GGA-PBE run on Ti2SiTe2 in R-3m finished: density = 5.47 g/cm³, E_compound − E_competing phases = 125 meV atom⁻¹, cohesive energy = 4.60 eV/atom, density of states at the Fermi energy = 0.44 per eV per atom
GGA-PBE run on rhombohedral europium oxide hydroxide (EuO(OH)) in R3̄m, no. 166 finished: density = 5.50 g/cm³, E_compound − E_competing phases = 39 meV atom⁻¹, cohesive energy = 4.78 eV/atom, density of states at the Fermi energy = 1.58 per eV per atom
GGA-PBE run on tetragonal NaBa₂CuO₄ in I4/mmm, no. 139 finished: density = 5.38 g/cm³, E_compound − E_competing phases = -38 meV atom⁻¹, cohesive energy = 4.41 eV/atom
r²SCAN run on tetragonal BaPb₂Bi in P4/mmm, no. 123 finished: density = 9.35 g/cm³, E_compound − E_competing phases = 53 meV atom⁻¹, cohesive energy = 2.99 eV/atom, density of states at the Fermi energy = 0.63 per eV per atom